G₀W₀@r2SCAN predicts that LiBeBO3 [P21] has a computed difference between the direct and fundamental G0W0 band gaps without excitonic effects of 0.22 eV. G₀W₀@r2SCAN gives tetragonal MoBeZn₂N₄ [I-4] a computed difference between the direct and fundamental G0W0 band gaps without excitonic effects of 0.34 eV. G₀W₀@r2SCAN predicts that vacancy-ordered double perovskite rubidium hexabromostannate(IV) has a computed difference between the direct and fundamental G0W0 band gaps without excitonic effects of 0.00 eV. G₀W₀@r2SCAN predicts that monoclinic Li₂WO₄·H₂O [P2₁] has a computed difference between the direct and fundamental G0W0 band gaps without excitonic effects of 0.08 eV. G₀W₀@r2SCAN gives cubic OsThO₄F₄ [F-43m] a computed difference between the direct and fundamental G0W0 band gaps without excitonic effects of 0.00 eV. G₀W₀@r2SCAN gives vacancy-ordered double perovskite Rb2ZrCl6 [Fm-3m] a computed difference between the direct and fundamental G0W0 band gaps without excitonic effects of 0.00 eV. G₀W₀@r2SCAN predicts that triclinic zinc metaphosphate (ZnP₂O₆) [P1] has a computed difference between the direct and fundamental G0W0 band gaps without excitonic effects of 0.00 eV. G₀W₀@r2SCAN predicts that monoclinic TiZrLi₄O₆ [C2] has a computed difference between the direct and fundamental G0W0 band gaps without excitonic effects of 0.07 eV. G₀W₀@r2SCAN predicts that K2NaAlH6 [Fm-3m] has a computed difference between the direct and fundamental G0W0 band gaps without excitonic effects of 0.43 eV. G₀W₀@r2SCAN predicts that monoclinic potassium acid sulfate (KHSO₄) [P2₁/c] has a computed difference between the direct and fundamental G0W0 band gaps without excitonic effects of 0.00 eV. G₀W₀@r2SCAN gives (N2S3)(AsF6)2 [P1] a computed difference between the direct and fundamental G0W0 band gaps without excitonic effects of 0.00 eV. G₀W₀@r2SCAN predicts that trigonal Bi₂SrO₆ [P-31m] has a computed difference between the direct and fundamental G0W0 band gaps without excitonic effects of 0.21 eV. G₀W₀@r2SCAN gives tetragonal AlZn₂LiS₄ [I-42m] a computed difference between the direct and fundamental G0W0 band gaps without excitonic effects of 0.00 eV. G₀W₀@r2SCAN predicts that Cs4SnCl6 [R-3c] has a computed difference between the direct and fundamental G0W0 band gaps without excitonic effects of 0.03 eV. G₀W₀@r2SCAN gives alpha-strontium carbodiimide a computed difference between the direct and fundamental G0W0 band gaps without excitonic effects of 0.61 eV. G₀W₀@r2SCAN gives tetragonal silver tetraiodomercurate(II) (Ag₂HgI₄) [I-4] a computed difference between the direct and fundamental G0W0 band gaps without excitonic effects of 0.00 eV.